| Crystal | System | Method | Remark | Result |
|---|---|---|---|---|
| the reaction Mo((CH3)3CN)2(N(CH3)2)2* → Mo((CH3)3CN)(N(CH3)2)2* + (CH3)3CN* on Si-terminated hexagonal MoSi2(10-11) | - | harmonic transition-state theory on RPBE//rev-vdW-DF2 | the saddle has no imaginary mode on a rigid slab | base-10 logarithm of the per-site reverse rate constant in s⁻¹ at 300 °C and unit coverages -10.1; log10 of the reactive sticking coefficient at 300 °C -29.2 |
| the reaction CH3CH2CH2CH3* → CH3CH2CH2CH2* + H* on Co/Si-terminated CoSi(100) | - | harmonic transition-state theory on RPBE//rev-vdW-DF2 | the barrier may be too low, as DFT didn't follow the whole path | base-10 logarithm of the per-site reverse rate constant in s⁻¹ at 300 °C and unit coverages 9.2; log10 of the reactive sticking coefficient at 300 °C -12.6 |
| the reaction BH2OC(CF3)(CHC(CF3)(O))* → hfac* + BH2* on Rh(111) | hfac: hexafluoroacetylacetonate | harmonic transition-state theory on rev-vdW-DF2 | this method missed its lab check on barriers; the barrier may be far too high, as the path may not begin at the reactant's lowest pose | base-10 logarithm of the per-site reverse rate constant in s⁻¹ at 300 °C and unit coverages 8.0; log10 of the reactive sticking coefficient at 300 °C 0.0 |
| reaction MoO$_{2}$I$_{2}$* + Al* → MoO$_{2}$I* + AlI* on the Mo(110) surface | - | harmonic transition-state theory on optB88-vdW//rev-vdW-DF2 | the same calculation in rev-vdW-DF2 missed its lab check on barriers; a bond is so stretched that an adsorbate may be little more than its pieces | base-10 logarithm of the per-site reverse rate constant in s⁻¹ at 300 °C and unit coverages 7.0 |
| dissociation of adsorbed SiCl$_{3}$I into adsorbed SiCl$_{2}$I and adsorbed Cl on the Si-terminated (021) surface of C49-TiSi$_{2}$ (indexed with a < c < b) | - | harmonic transition-state theory on optB88-vdW//rev-vdW-DF2 | the same calculation in rev-vdW-DF2 missed its lab check on barriers; the surface itself rearranges; a bond is so stretched that an adsorbate may be little more than its pieces | base-10 logarithm of the per-site reverse rate constant in s⁻¹ at 300 °C and unit coverages -2.6 |
| the reaction star-C4* → CCC* + C* on Si-terminated NbSi2(10-12) | star-C4: three bare carbon atoms around a fourth | harmonic transition-state theory on r2SCAN+rVV10//rev-vdW-DF2 | the same calculation in rev-vdW-DF2 missed its lab check on barriers; the surface itself rearranges; a lower minimum than the products' lies just after the saddle | base-10 logarithm of the per-site reverse rate constant in s⁻¹ at 300 °C and unit coverages 5.5 |
| reaction Ti(C$_{2}$H$_{5}$)Cl$_{3}$* + H* → TiCl$_{3}$* + C$_{2}$H$_{6}$* on Al-terminated γ-TiAl(110) | - | harmonic transition-state theory on r2SCAN+rVV10//rev-vdW-DF2 | the same calculation in rev-vdW-DF2 missed its lab check on barriers; the energy of spin polarization is rev-vdW-DF2's; a much lower path may exist; the slab's lower magnetic state isn't used | base-10 logarithm of the per-site reverse rate constant in s⁻¹ at 300 °C and unit coverages 2.0 |
| RhF$_{2}$(ads) → RhF(ads) + F(ads) on Si-terminated RhSi(011) (MnP type, axes b < a < c) | - | harmonic transition-state theory on RPBE//rev-vdW-DF2 | a bond is so stretched that an adsorbate may be little more than its pieces; the barrier may be too low, as DFT didn't follow the whole path; no saddle, as the path falls straight to the products; a reactant or product has no intact minimum | base-10 logarithm of the per-site reverse rate constant in s⁻¹ at 300 °C and unit coverages -1.0 |